Computed values

1. V2FeAu [P4/mmm]: PBE density of states within about 0.2 eV of the Fermi energy 1.367 states/eV per atom, average vF 2.472 10⁵ m/s, spin polarization ratio near the Fermi energy 16.90 %, largest local spin magnetic moment μ_spin 1.196 μ_B
2. Re2S3Se [P3m1]: LDA density of states within about 0.2 eV of the Fermi energy 0.781 states/eV per atom
3. FeNbSe4 [P-6m2], -1.2% biaxial strain in the (0001) plane: rev-vdW-DF2 density of states within about 0.2 eV of the Fermi energy 0.719 states/eV per atom, spin polarization ratio near the Fermi energy -12.38 %, largest local spin magnetic moment μ_spin 1.598 μ_B, strain energy 3.394 meV per atom, half-trace of the in-plane stress tensor (compression negative) -2.107 GPa
4. Hf4CN3 [Pm-3m], +1% biaxial strain in (001), no Poisson relaxation: r2SCAN density of states within about 0.2 eV of the Fermi energy 0.263 states/eV per atom, strain energy 4.831 meV per atom, half-trace of the in-plane stress tensor (compression negative) 6.771 GPa
5. W3Ti2 [C2/m]: PBE density of states within about 0.2 eV of the Fermi energy 1.083 states/eV per atom
6. LiYTa [P63/mmc]: LDA+U density of states within about 0.2 eV of the Fermi energy 1.252 states/eV per atom
7. CaIn2Si2 [P4mm], (001) plane strained biaxially by +1%: PBE (remark: doubtful) density of states within about 0.2 eV of the Fermi energy 0.158 states/eV per atom
8. Cu2NI [C2]: PBE+D4 density of states within about 0.2 eV of the Fermi energy 0.728 states/eV per atom, average vF 3.231 10⁵ m/s